DFT results

compound	space group	system	method	result
cadmium iron fluoride (CdFeF5)	No. 14	-	PBE+U	cell volume per atom 14.6 Å3/atom
ordered LiIn0.5Al0.5	No. 225	at the lattice parameters of Li2AgAl	PBEsol	lowest zone-center optical phonon frequency (negative if imaginary) 182.1 cm⁻¹
barium calcium titanium oxide (BaCaTi2O6)	No. 8	-	SevenNet-l3i5 (machine-learned potential)	cell volume per atom 12.7 Å3/atom
HfSi7C8	No. 156	-	PET-OMat-S (machine-learned potential)	lowest zone-center optical phonon frequency (negative if imaginary) -70.41 cm⁻¹